Formula; Symmetry; Theory; Remark; E_f [eV atom⁻¹]
SnSi5; P3m1; r2SCAN meta-GGA; doubtful: it includes the strain energy of another functional's geometry; 0.1
Zr2SiN; R-3m, no. 166; DFT (PBEsol); -; -1.2
TaBS; R-3m; r2SCAN+D3(BJ); -; -1.1
Ga2NP; Pmm2; r2SCAN meta-GGA; -; -0.4
CaBa4Te5; R-3m, no. 166; DFT-LDA; -; -1.8
HgP2; I4122, no. 98; SCAN; doubtful: it includes the strain energy of another functional's geometry; 0.0
GeTa3C3Sn; Amm2, no. 38; SCAN; doubtful: it includes the strain energy of another functional's geometry; 0.4
CuZrGe; P63/mmc, no. 194; DFT (PBEsol); -; -0.6
V7Ge; Pm-3, no. 200; HSE06 hybrid DFT; -; -0.2
Al2VZr; P4/mmm, no. 123; r2SCAN meta-GGA; -; -0.3
L12 Pd3Pt; Pm-3m, no. 221; HSE06 hybrid DFT; doubtful: it includes the strain energy of another functional's geometry; 0.0
MgPb2Zn2S5; R3m; DFT-LDA; doubtful: it includes the strain energy of another functional's geometry; -0.8
MgSrF2; R-3m; PET-MAD-S 1.6 (machine-learned potential); -; -2.5
NbRuAs; F-43m; RPA@r2SCAN; -; -0.5
Sc5YN6; Pmmm; DFT-LDA; doubtful: it includes the strain energy of another functional's geometry; -2.3
Hf3N4; Fd-3m, no. 227; RPA@r2SCAN; -; -1.7
Zn3HgS4; P3m1, no. 156; DFT-LDA; -; -0.7
TaSrO3; Imma, no. 74; r2SCAN+rVV10; -; -3.2
PtTl2IBr5; I4mm, no. 107; DFT (PBEsol); -; -0.7
AuGePSe; R3m; DFT (PBEsol); -; 0.0
Ge2O3; P21/c, no. 14; MACE-MPA-0 (machine-learned potential); -; -1.5
AlNi4Ge3; Im-3m, no. 229; RPA@r2SCAN; -; -0.1
GaAlPBi; Pmm2; DFT (PBEsol); -; -0.1
Al3Ga4As7; R3m, no. 160; TM; doubtful: it includes the strain energy of another functional's geometry; -0.3
BiZnAgO4; I-4, no. 82; DFT (PBEsol); -; -0.7
V2TiS3Se3; P3m1, no. 156; SCAN; doubtful: it includes the strain energy of another functional's geometry; -1.1
Rh6TiW; P-6m2, no. 187; r2SCAN+SOC; -; -0.5
Mg2AlNbO6; R3; HSE06 hybrid DFT; -; -2.9
ZnCd2Mg2Te5; R3m, no. 160; DFT (PBEsol); -; -0.5
Al2Lu6O; Fm-3m, no. 225; r2SCAN meta-GGA; -; -0.9
Zr8SeS3; Imm2, no. 44; PET-MAD-S 1.6 (machine-learned potential); -; -1.2
GaCuSTe; I212121, no. 24; AM05; -; -0.3